According to LAK on r²SCAN geometries, an O atom (bonded to 1 In, 1 Ga and 1 Zn; 2.77 Å from the defect) at interstitial H (charge -1; as a hydroxyl; nearest metals Ga at 2.4 Å, In at 2.6 Å, In at 2.7 Å, Ga at 2.7 Å and Ga at 2.9 Å) in low-density a-InGaZnO4 model with ρ = 5.53 g·cm⁻³ (remark: such values missed their lab check; a learned potential made the glass; metals trap two of the electrons, and in HSE06 such forms are almost never as stable as charge +1) has a nuclear quadrupole coupling constant C_Q of ¹⁷O of 3.29 MHz.